{"formula": "rock-salt CsF", "sg": "Fm3̄m, cubic", "experiment": "shear modulus = 9.61 GPa (NaCl structure, polycrystal, 298 K, Voigt-Reuss-Hill average of single-crystal constants, from single-crystal elastic constants), Young's modulus = 25.41 GPa (NaCl structure, polycrystal, 298 K, Voigt-Reuss-Hill average of single-crystal constants, from single-crystal elastic constants), C11 = 50.8 GPa (300 K), C12 = 13.8 GPa (NaCl structure), C44 = 7.03 GPa (NaCl structure), Poisson's ratio = 0.323 (NaCl structure, polycrystal, 298 K, Voigt-Reuss-Hill average of single-crystal constants, from single-crystal elastic constants)", "xc": "GGA-PBE", "Voigt–Reuss–Hill shear modulus [GPa]": 9.51, "VRH-averaged elastic modulus E [GPa]": 24.74, "elastic modulus C11 [GPa]": 37.21, "elastic modulus C12 [GPa]": 12.49, "elastic modulus C44 [GPa]": 7.97, "VRH Poisson's ratio": 0.301}
{"formula": "Pb3CdS4", "sg": "R-3m", "xc": "PET-OMAD-S (machine-learned potential)", "Voigt–Reuss–Hill shear modulus [GPa]": 23.52, "VRH-averaged elastic modulus E [GPa]": 62.34, "elastic modulus C11 [GPa]": 84.82, "elastic modulus C12 [GPa]": 44.70, "elastic modulus C13 [GPa]": 47.96, "elastic modulus C33 [GPa]": 84.91}
{"formula": "Al", "case": "P = 6 GPa", "experiment": "Al (Fm-3m) at ambient pressure: Young's modulus = 70 GPa (bulk), C11 = 106.43 GPa (single crystal, 300 K), C44 = 28 GPa (single crystal, 300 K), Poisson's ratio = 0.34 (pure, soft); Al (cubic, Fm-3m) at ambient pressure: C12 = 61.3 GPa (single crystal, 298 K); Al (fcc, Fm-3m) at ambient pressure: shear modulus = 25 GPa (298 K)", "xc": "PET-OMAD-S (machine-learned potential)", "Voigt–Reuss–Hill shear modulus [GPa]": 47.81, "VRH-averaged elastic modulus E [GPa]": 125.4, "elastic modulus C11 [GPa]": 162.0, "elastic modulus C12 [GPa]": 85.08, "elastic modulus C44 [GPa]": 55.31, "VRH Poisson's ratio": 0.311}
{"formula": "C₂HfSi", "sg": "P4̄m2, tetragonal", "xc": "vdW-DF-cx", "Voigt–Reuss–Hill shear modulus [GPa]": 40.97, "VRH-averaged elastic modulus E [GPa]": 114.0, "elastic modulus C11 [GPa]": 320.6, "elastic modulus C12 [GPa]": 63.02, "elastic modulus C13 [GPa]": 131.8, "elastic modulus C33 [GPa]": 278.9}
{"formula": "YNiSb", "sg": "F-43m", "xc": "GGA-PBEsol", "Voigt–Reuss–Hill shear modulus [GPa]": 62.04, "VRH-averaged elastic modulus E [GPa]": 154.5, "elastic modulus C11 [GPa]": 207.4, "elastic modulus C12 [GPa]": 47.62, "elastic modulus C44 [GPa]": 52.33}
{"formula": "scheelite SrWO4", "sg": "I41/a", "xc": "PET-OMAD-S (machine-learned potential)", "Voigt–Reuss–Hill shear modulus [GPa]": 30.36, "VRH-averaged elastic modulus E [GPa]": 79.54, "elastic modulus C11 [GPa]": 116.8, "elastic modulus C12 [GPa]": 64.03, "elastic modulus C13 [GPa]": 42.93, "elastic modulus C33 [GPa]": 101.0}
{"formula": "delafossite AlCuO₂", "sg": "R3̄m, rhombohedral", "case": "P = 2 GPa", "xc": "PET-OMAD-S (machine-learned potential)", "Voigt–Reuss–Hill shear modulus [GPa]": 77.17, "VRH-averaged elastic modulus E [GPa]": 203.7, "elastic modulus C11 [GPa]": 306.5, "elastic modulus C12 [GPa]": 86.18, "elastic modulus C13 [GPa]": 99.27, "elastic modulus C33 [GPa]": 590.5}
{"formula": "AlGaP2", "sg": "P-4m2", "xc": "PET-OMAD-S (machine-learned potential)", "Voigt–Reuss–Hill shear modulus [GPa]": 43.71, "VRH-averaged elastic modulus E [GPa]": 111.0, "largest normal-mode wavenumber at the simulation cell's Brillouin-zone center [cm^-1]": 426.1, "mixing enthalpy with respect to F4̄3m GaP and F4̄3m AlP [meV atom⁻¹]": 3.785, "VRH Poisson's ratio": 0.270, "polycrystalline longitudinal elastic wave velocity v_l [km/s]": 6.540}